r²SCAN+rVV10 predicts that the Ti5Pd (110) surface in P4/mmm (4.1 Å film) has a calculated Eg of 0.00 eV. GW (G₀W₀@PBEsol) gives a two-dimensional structure of ordered WSe0.5Te1.5 in P21/m (1 layer) a calculated Eg^dir of 1.830 eV. r2SCAN gives Sc2Pd2Sn in R-3m a lattice parameter a of 4.619 Å and a c of 14.87 Å. PBEsol gives the SrMg2PtGe (100) surface in I4mm (8.8 Å film) a work function of 3.51 eV. HISS gives WNi4 in C2/m (remark: doubtful: it relaxed to a cell whose proportions differ from the given one's by over 8%) a net magnetic moment μ of 0.75 Bohr magnetons per atom. PBEsol gives Y3Sc2AlIn2N8 in P2/m a theoretical density of 6.060 g cm⁻³, a mean NN distance of 2.254 Å, a lattice parameter a of 5.682 Å, a b of 3.302 Å, a c of 10.74 Å and a β (conventional cell) of 99.69 °. r²SCAN+rVV10 gives Sc2AlP3 in C222 a hole effective mass mh* harmonically averaged over directions of 1.768 m0. SCAN+rVV10 gives a neutral vacant Ga site in Ta5GaSi2 in I4/mcm (32-atom cell) a DOS within ~0.4 eV of EF of 0.411 states/eV per atom. PBEsol gives the Y3Sc2 (001) surface in C2/c (4.1 Å film) an E_surf of 1.31 J/m². BLYP gives Cd substituting for W in D019 WIr3 in P63/mmc (1 in 6) a DOS within ~0.4 eV of EF of 0.506 states/eV per atom. rVV10 gives a neutral vacant Se site (site 6 of 7) in Ta4MoS3Se7 in R3m (45-atom cell) a DOS within ~0.4 eV of EF of 0.528 states/eV per atom. PBEsol predicts that Al replacing Pt in Ca3Pt2Ga4 in C2/m (1 in 6) has a DOS within ~0.4 eV of EF of 0.492 states/eV per atom. HISS predicts that the CsLi2BiBr6 (11-20) surface in R-3 (10.4 Å film) has a calculated Eg^dir of 4.167 eV. HSE03 gives RbLi2AcBi2 in P-3m1 a calculated Eg^dir of 1.092 eV. PET-OMat-S (machine-learned potential) predicts that Au replacing Cd in chalcopyrite CdSiAs2 in I-42d (1 in 10) has an energy of substitution of 0.54 eV. r²SCAN+SOC predicts that a neutral Ge-on-Si antisite defect in Ta4C2SiGe in P-6m2 (32-atom cell, from the pure elements) (remark: doubtful: it includes the strain energy of another functional's geometry) has a formation energy of 0.15 eV.